Calculated properties

Within r²SCAN, Sc8MgC5 [C2/m] is found to have a formation energy of -0.55 eV/atom. SrZn2O3 [Immm] was studied in r2SCAN shifted to the HSE06 gap, where its refractive index at 589 nm (along a) equals 1.97, its refractive index at 589 nm (along b) equals 1.99 and its refractive index at 589 nm (along c) equals 2.01.